Computed values

crystal  case  method  remark  non-dissociative adsorption energy (negative if bound) [eV]
OH-terminated amorphous SiO2 (4.1 OH nm⁻²)  GaCl3 adsorbed, 1.45 nm² cell  HSE06-D3(BJ)//r²SCAN+rVV10  not checked against measurements; one patch of a glass that a learned potential made; the slab has a lower form  -1.35
clean Cu(111)  HfCl4 adsorbed on a full inhibitor layer of hexafluoroacetylacetone (enol) (bound by Hhfac → C5HO2F6* + ½ H2; 2.7 per nm²), 1.48 nm² cell  rev-vdW-DF2//r²SCAN+rVV10  not checked against measurements  -0.31
clean Ru(0001)  (cyclopentadienyl)tris(dimethylamido)hafnium adsorbed on a full inhibitor layer of bis(dimethylamino)dimethylsilane (bound by SiMe2(NMe2)2 → SiC6H17N2* + ½ H2; 1.9 per nm²), 1.57 nm² cell  rev-vdW-DF2//r²SCAN+rVV10  not checked against measurements  -0.66
clean W(110)  MoO2Cl2 adsorbed on a full inhibitor layer of pyridine (bound by pyridine → C5H4N* + ½ H2; 4.7 per nm²), 1.48 nm² cell  optB88-vdW//r²SCAN+rVV10  not checked against measurements; it binds more strongly between the inhibitors; the adsorbed precursor is ionized, so this holds only at about one per cell  -1.03
a-Si3N4 surface bearing 4.3 NH2 groups and 4.3 NH groups per nm²  chlorotrimethylsilane adsorbed, 1.16 nm² cell  ωB97M-V//r²SCAN+rVV10  not checked against measurements; one patch of a glass that a learned potential made; the slab has a lower form  -0.61
amorphous Al2O3 with 7.2 OH per nm²  MoO2Cl2 adsorbed on a full inhibitor layer of (diethylamino)trimethylsilane (bound by SiMe3(NEt2) + H* → SiC3H9* + C4H11N; 2.7 per nm²), less one molecule per cell,, 1.11 nm² cell  optB88-vdW//r²SCAN+rVV10  not checked against measurements; one patch of a glass that a learned potential made; the slab has a lower form  -1.20